Calculated properties

GGA-PBE predicts that Cs2TlBiBr6 (Fm-3m) has a ΔHf of -1.3 eV/atom.

SevenNet-0 (machine-learned potential) predicts that SiC (Imm2) has a ΔHf of 0.1 eV/atom. When SiC (phase not stated) is measured, the formation enthalpy is -15 kcal/mol (298 K).